compound  symmetry  system  method  remark  result
LaOsSi3  I4mm  -1% biaxial strain in the (001) plane  GGA-PBEsol  -  density of electronic states g(E) within roughly 0.2 eV on either side of the Fermi level 0.367 states/eV per atom; strain energy per atom 2.379 meV per atom; avg. in-plane stress (+ = tension) -2.223 GPa
NiCu8  I4/mmm  -  SOGGA  -  density of electronic states g(E) within roughly 0.2 eV on either side of the Fermi level 0.342 states/eV per atom
elemental iron (Fe)  Fm-3m, #225  under 7.5 GPa pressure  TPSS  doubtful  density of electronic states g(E) within roughly 0.2 eV on either side of the Fermi level 1.589 states/eV per atom; mean magnitude of the group velocity on the Fermi surface 3.812 10⁵ m/s
YCo₂NiB  P4/mmm, #123  cell parameters taken from YRh₂NiB  BLYP  -  density of electronic states g(E) within roughly 0.2 eV on either side of the Fermi level 0.352 states/eV per atom; largest on-site spin moment 0.000 Bohr magnetons
Ca₃La₂  R-3m, #166  under 8 GPa pressure  SOGGA  -  density of electronic states g(E) within roughly 0.2 eV on either side of the Fermi level 1.312 states/eV per atom
Co₄HfTaSi₄  Cmmm, #65  -  r²SCAN+rVV10  -  density of electronic states g(E) within roughly 0.2 eV on either side of the Fermi level 0.396 states/eV per atom
VTa₄  R-3m, #166  -  BLYP  -  density of electronic states g(E) within roughly 0.2 eV on either side of the Fermi level 1.468 states/eV per atom
BaCrNiAs₂  I-4m2, #119  +3.6% (100) biaxial strain, out-of-plane dimension fixed  r²SCAN+rVV10  doubtful  density of electronic states g(E) within roughly 0.2 eV on either side of the Fermi level 0.377 states/eV per atom; spin polarisation near the Fermi level 96.11 %; largest on-site spin moment 2.974 Bohr magnetons; strain energy per atom 25.42 meV per atom; avg. in-plane stress (+ = tension) 5.020 GPa
Ta₂Nb₂CN  P3m1, #156  (11-20) in-plane biaxial strain of +2%  r²SCAN  -  density of electronic states g(E) within roughly 0.2 eV on either side of the Fermi level 0.391 states/eV per atom; strain energy per atom 16.71 meV per atom; avg. in-plane stress (+ = tension) 9.491 GPa
YHf₂N₃  P-3m1, #164  under uniaxial strain of +2% in the [0001] direction, other dimensions fixed  r²SCAN  -  density of electronic states g(E) within roughly 0.2 eV on either side of the Fermi level 0.250 states/eV per atom; strain energy per atom 6.679 meV per atom; uniaxial stress (tension positive) 8.458 GPa
CaRh₃GaGe  P-6m2, #187  -  HISS+SOC  -  density of electronic states g(E) within roughly 0.2 eV on either side of the Fermi level 0.394 states/eV per atom
BaIn₂H₂  P-3m1, #164  -  mBEEF  -  density of electronic states g(E) within roughly 0.2 eV on either side of the Fermi level 0.049 states/eV per atom
Pt2Cu  C2/c  -  optB86b-vdW  -  density of electronic states g(E) within roughly 0.2 eV on either side of the Fermi level 1.139 states/eV per atom
NbWB  Cmcm, #63  -  r²SCAN+SOC  -  density of electronic states g(E) within roughly 0.2 eV on either side of the Fermi level 0.288 states/eV per atom
Sc₄PSe₃  Pm-3m, #221  (111) in-plane biaxial strain of +2%  HSE03  doubtful  density of electronic states g(E) within roughly 0.2 eV on either side of the Fermi level 0.502 states/eV per atom
Nb₂Os  P-3m1, #164  -  SCAN  -  density of electronic states g(E) within roughly 0.2 eV on either side of the Fermi level 0.372 states/eV per atom
TeN₂  Fd-3m, #227  -  GGA-PBEsol  -  density of electronic states g(E) within roughly 0.2 eV on either side of the Fermi level 0.646 states/eV per atom
ordered InP₀.₅Sb₀.₅  R3m, #160  under 6 GPa pressure  r²SCAN+SOC  -  density of electronic states g(E) within roughly 0.2 eV on either side of the Fermi level 0.016 states/eV per atom
CaY₂Cu  P4/mmm, #123  -  r²SCAN  -  density of electronic states g(E) within roughly 0.2 eV on either side of the Fermi level 0.916 states/eV per atom; mean magnitude of the group velocity on the Fermi surface 2.886 10⁵ m/s; direction-averaged Drude plasma frequency 2.869 eV; ħω_p,ab 2.734 eV; bare c-axis plasma frequency ωp,c 3.122 eV; ρ × λ (directional average) 21.62 10⁻¹⁶ Ω m²
Mg₃Sc₂Ru  P4/mmm, #123  -  TM  -  density of electronic states g(E) within roughly 0.2 eV on either side of the Fermi level 0.440 states/eV per atom
CuV₂Te₄  C2/m, #12  -  HSE12  -  density of electronic states g(E) within roughly 0.2 eV on either side of the Fermi level 0.229 states/eV per atom; spin polarisation near the Fermi level 9.28 %; largest on-site spin moment 2.105 Bohr magnetons
NbPt2  P6/mmm  at 12 GPa  WC  -  density of electronic states g(E) within roughly 0.2 eV on either side of the Fermi level 1.157 states/eV per atom; mean magnitude of the group velocity on the Fermi surface 4.348 10⁵ m/s
AuMn₂Zn  I-4m2, #119  -  r²SCAN  not the ground state  density of electronic states g(E) within roughly 0.2 eV on either side of the Fermi level 0.577 states/eV per atom; mean magnitude of the group velocity on the Fermi surface 4.948 10⁵ m/s; spin polarisation near the Fermi level -48.68 %; largest on-site spin moment 4.077 Bohr magnetons
L12 CrNi₃  -  -  GGA-PBEsol  -  density of electronic states g(E) within roughly 0.2 eV on either side of the Fermi level 1.112 states/eV per atom; mean magnitude of the group velocity on the Fermi surface 2.095 10⁵ m/s; spin polarisation near the Fermi level 79.56 %; largest on-site spin moment 2.015 Bohr magnetons
Ti₂WNi  Fm-3m, #225  under uniaxial strain of +1.5% in the [001] direction, other dimensions fixed  LDA (VWN)  -  density of electronic states g(E) within roughly 0.2 eV on either side of the Fermi level 0.532 states/eV per atom; mean magnitude of the group velocity on the Fermi surface 2.997 10⁵ m/s
ScNi4Ag  F-43m  on the lattice of NdNi4Ag  PBEsol+SOC  -  density of electronic states g(E) within roughly 0.2 eV on either side of the Fermi level 1.165 states/eV per atom
CsF₂  I4/mmm, #139  [110], [001] shear strain component = +5.4%  HSE  -  density of electronic states g(E) within roughly 0.2 eV on either side of the Fermi level 0.402 states/eV per atom; mean magnitude of the group velocity on the Fermi surface 5.757 10⁵ m/s; strain energy per atom 1.611 meV per atom; τ 0.438 GPa
Zr₂RuIn  P4/mmm, #123  -  WC  -  density of electronic states g(E) within roughly 0.2 eV on either side of the Fermi level 0.807 states/eV per atom; mean magnitude of the group velocity on the Fermi surface 2.658 10⁵ m/s
W₃CuAl₂  P2/m, #10  -  GGA-PBEsol  -  density of electronic states g(E) within roughly 0.2 eV on either side of the Fermi level 0.497 states/eV per atom; direction-averaged Drude plasma frequency 5.522 eV; ρ × λ (directional average) 10.10 10⁻¹⁶ Ω m²
CaRuCoAs2  I-4m2  -  r²SCAN+SOC  -  density of electronic states g(E) within roughly 0.2 eV on either side of the Fermi level 0.393 states/eV per atom
Ga₃AlNAs₃  P3m1, #156  -  optB88-vdW  -  density of electronic states g(E) within roughly 0.2 eV on either side of the Fermi level 0.091 states/eV per atom
CoNi₃In₄  Im-3m, #229  -  LDA  -  density of electronic states g(E) within roughly 0.2 eV on either side of the Fermi level 0.717 states/eV per atom; spin polarisation near the Fermi level -13.96 %; largest on-site spin moment 0.244 Bohr magnetons